surface reaction CH3N(a) → CH2N(a) + H(a) on the Si termination of HfSi(210) (unit cell axes b < c < a) / RPBE//rev-vdW-DF2 / activation barrier from the adsorbed reactant 1.08 eV
Mg-doped zinc-blende ZnO (41.7% of cations replaced), zero external stress, random alloy modelled by one Zn28Mg20O48 SQS / LDA (remark: not checked against measurements) / energy relative to the wurtzite phase 27.0 meV per formula unit
the gas-phase ligand exchange SiH3N(CH3)2 + SiH3N(CH3)2 → SiH2(N(CH3)2)2 + SiH4 / ωB97X-D3(BJ) / Si-N distance (new bond in the first product) 1.71 Å / Si-N Mayer bond order (new bond in the first product) 1.12 / Hirshfeld charge on the Si in the first product 0.38 e / Si-H distance (new bond in the second product) 1.48 Å / Si-H Mayer bond order (new bond in the second product) 0.96 / Hirshfeld charge on the Si in the second product 0.29 e
dried a-SiO2 with strained, exposed Si atoms and 1.4 free OH groups per nm², C atom (bonded to 3 H and C; C-C 1.47 Å) of intact adsorbed acetone, adsorbed at an areal density of 0.69/nm² / HSE06 ΔSCF on r²SCAN+rVV10 geometries (remark: its lab check passed, but had no case like this; one small patch, and a learned potential made the glass; the surface is metastable, as it has a lower form; at best metastable, as a reacted form is lower) / core-level C 1s binding energy (from the vacuum level of the adsorbate-free surface, calibrated to one measured line) 291.87 eV
SiO2 on the basal planes of 4H-SiC, Si on C's site (charge +1; spin moment 1 μB; 1.2 Å into the 4H-SiC from the interface at the Si face (0001) of 4H-SiC; nearest its centre are Si at 0.0 Å, Si at 2.2 Å and Si at 2.2 Å) in a stack / PBEsol on HSE06 geometries (remark: atoms' shifts narrowly missed their lab check; one small model of the interface) / initial-state Si 2p binding-energy shift caused by the defect (one atom 2.2 Å from the defect's centre, the lower in value of 2 sorts there) -0.02 eV / initial-state Si 2p binding-energy shift caused by the defect (one atom 2.2 Å from the defect's centre, the higher in value of 2 sorts there) 0.21 eV / initial-state Si 2p binding-energy shift caused by the defect (one atom 2.3 Å from the defect's centre, the lower in value of 2 sorts there) 0.08 eV / initial-state Si 2p binding-energy shift caused by the defect (one atom 2.3 Å from the defect's centre, the higher in value of 2 sorts there) 0.54 eV / initial-state O 1s binding-energy shift caused by the defect (one atom 2.9 Å from the defect's centre) 0.77 eV / initial-state C 1s binding-energy shift caused by the defect (mean over 2 atoms 3.1 Å from the defect's centre, the lower in value of 2 sorts there) 0.46 eV
amorphous InGaZnO4 of low density (4.75 g/cm³), H atom (neighbours Zn at 1.76 Å (which has 3 O), Zn at 1.78 Å (4 O); nearest O at 2.26 and 2.35 Å) with the most spin in its sphere at interstitial H (charge 0; as H on metal; nearest metals Zn at 1.8 Å, Zn at 1.8 Å, In at 2.7 Å, Ga at 2.9 Å and In at 3.1 Å) / LAK on r²SCAN geometries (remark: a learned potential made the glass; the structure isn't a minimum in HSE06; this form is never the stable one in HSE06) / isotropic ¹H hyperfine coupling 719 MHz / principal ¹H hyperfine value (smallest in size) 715 MHz / principal ¹H hyperfine value (middle in size) 719 MHz / principal ¹H hyperfine value (largest in size) 723 MHz
vitreous MgSiO3, reaction Mg-O + H2O → Mg-OH + H-O of one molecule with one Mg-O bond, one typical reaction site, bond length 1.99 Å, first shell of the attacked Mg: 5 O, of the leaving O: 1 Si and 2 Mg at 121° and 145° to the bond / PBE0-D3(BJ) on r²SCAN+rVV10 geometries (remark: a learned potential made the glass) / calculated gap of the cell at Γ (before the molecule comes) 6.20 eV / calculated gap of the cell at Γ (with the molecule beside it, before it reacts) 6.22 eV
ZnS (F-43m, cubic), (111) coherent twin boundary, rotational twin, 3% compressive strain normal to the plane, including the work against the corresponding constant stress / PBEsol on r²SCAN geometries / step in an electron's potential energy across the fault (going towards the cation face) 0.012 eV
ZrO2 in the tetragonal P42/nmc phase with 9.38% titanium substitution on the cation sublattice, zero external stress, random alloy modelled by one Zr29Ti3O64 SQS / LDA (remark: the same calculation in r2SCAN+rVV10 missed its lab check; the cell is held, and may deform if free) / mean static permittivity (at fixed strain) 41.4 / lowest principal static permittivity (at fixed strain) 22.8 / middle principal static permittivity (at fixed strain) 44.8 / highest principal static permittivity (at fixed strain) 56.7
Cl on O's site in amorphous In-Ga-Zn oxide (In:Ga:Zn = 1:1:2), at an O site originally bonded to Zn at 1.93 Å, Zn at 2.01 Å, In at 2.08 Å, Zn at 2.11 Å / HSE06 (remark: a learned potential made the glass; not checked against measurements; one site in one model) / reaction energy of filling the O vacancy (negative if favourable) (from ½Cl2, charge 0 when empty and +1 when filled, Fermi level at the conduction band minimum) -1.34 eV / reaction energy of filling the O vacancy (negative if favourable) (from ½Cl2, charge +2 when empty and +1 when filled, Fermi level at the conduction band minimum) -2.18 eV
B31 NiSi, Co_Ni / RPBE (remark: not checked against measurements) / lowest principal value of the elastic dipole (positive if it expands the crystal) -1.9 eV / middle principal value of the elastic dipole (positive if it expands the crystal) -1.6 eV / highest principal value of the elastic dipole (positive if it expands the crystal) 0.1 eV
gas-phase dissociative ionization e⁻ + Hf(OtBu)4 → Hf(OtBu)3 + OtBu⁺ (rearranged) + 2 e⁻ / B2GP-PLYP-D3(BJ)//ωB97X-D3(BJ) (remark: not checked against measurements) / thermochemical threshold energy at 0 K 11.19 eV